Be5Pd in F-43m, r2SCAN-optimized geometry by LAK + Boltzmann transport with a constant mean free path (remark: the same calculation in r2SCAN missed its lab check) => ordinary low-field Hall coefficient R_H at 295 K (negative for electrons) 5.72 ×10⁻¹⁰ m³/C